Calculated properties

Formula; Symmetry; Functional; Result
TiCu4Al; #156; r²SCAN; incompressibility 149 GPa
Hg2InBi5; #8; r²SCAN+rVV10; "shear modulus G 8 GPa; Young's modulus (Y) 22 GPa"
Cr3Si; Pm-3n; PBEsol; magnetization M 0.00 Bohr magnetons per atom
NaAu3O4; #12; r²SCAN; E_form -0.47 eV/atom
ScNi4Ag; #216; r²SCAN; "largest atom-resolved magnetic moment 0.39 μ_B; saturation magnetic polarisation J_s 0.19 T; magnitude of the spin polarization at the Fermi level 63 %; energy by which FM order is favored over the best competing order 6 meV per magnetic atom"
Mg3Al2Se6 (11-23) surface; #146; r²SCAN; surface energy σ 0.47 J m-2
BaMg2P2; #164; HSE06; calculated E_g^dir 2.50 eV
BaAg2O2; P-3m1; r²SCAN; incompressibility 85 GPa